Simulation summary

copper(II) sulfate (CuSO4), atomically thin sheet by DFT-PBEsol => electron affinity 6.71 eV
Cd3Zn2S5 [Imm2], (100) surface, 5.9 Å film by HSE12s => electron affinity 3.60 eV
(110) CdZnS2 surface [Pmc2_1], 6.8 Å film by DFT-HSE06 => electron affinity 3.64 eV
(11-20) InGaP2 surface [R-3m], 6.0 Å film by DFT-PBEsol => electron affinity 4.78 eV
PbGe2Br6, neutral V_Br (next to 2 Ge and 1 Pb) in a sheet, 27-atom cell by DFT-HSE06 => electron affinity 4.47 eV
(11-20) KPrS2 surface [R-3m], 4.1 Å film by DFT-PBEsol => electron affinity 3.19 eV
In4AlGa3S6Se2, atomically thin sheet by TPSS => electron affinity 4.09 eV
LiSbF6 [R-3], (10-10) surface, 4.5 Å film by r2SCAN+D3(BJ)-ATM+SOC => electron affinity 6.40 eV
SrAuSbSe3 [P21/m], (010) surface, 4.0 Å film by HISS (remark: doubtful) => electron affinity 4.93 eV
(010) Cd2ZnSeTe2 surface [Cm], 4.4 Å film by DFT-HSE06 => electron affinity 3.12 eV
(010) CdZnO2 surface [Pna2_1], 6.9 Å film by HSEsol => electron affinity 4.45 eV
BiSbSeTe2 [Cm], atomically thin sheet, 2 layers by r2SCAN+rVV10 (remark: doubtful) => electron affinity 5.11 eV
Na3AuO2 [P42/mnm], (100) surface, 4.8 Å film by DFT-r2SCAN => electron affinity 1.51 eV
cesium hexafluoroiodate(V) (CsIF6) [R-3], (11-20)-oriented surface, 12.2 Å film by r2SCAN+SOC => electron affinity 3.71 eV
SrAg2Te2 [P-3m1], (10-11) surface, 14.2 Å film by DFT-HSE06 => electron affinity 2.84 eV
In4S2Se3Te [Pm], atomically thin sheet, 2 layers by HSE06+D3 (remark: doubtful) => electron affinity 5.75 eV
(110) Sr2PtH6 surface [Cmce], 10.2 Å film by DFT-r2SCAN => electron affinity 1.76 eV
(100) Ag2ClBr surface [Fmm2], 5.6 Å film by N12-SX => electron affinity 3.55 eV
(001) Ge2Si5 surface [C2/m], 17.6 Å film, hydrogen-capped by DFT-HSE06 => electron affinity 3.50 eV
calcium nitride bromide (Ca2NBr) [R-3m], (11-20)-oriented surface, 5.5 Å film by HSE06@PBE => electron affinity 2.11 eV
Hf2ZrS4Se2, neutral V_S (site 3 of 4) in a sheet, 27-atom cell by DFT-HSE06 (remark: doubtful) => electron affinity 4.63 eV
silicon phosphide (SiP), Ge_Si in a sheet, 1 in 32 by DFT-HSE06 => electron affinity 4.33 eV
(001) Cs3H2F surface [Immm], 19.6 Å film by DFT-HSE06 => electron affinity 0.64 eV
(010) Cs2In2As2O surface [C2/m], 4.3 Å film by HSEsol => electron affinity 1.56 eV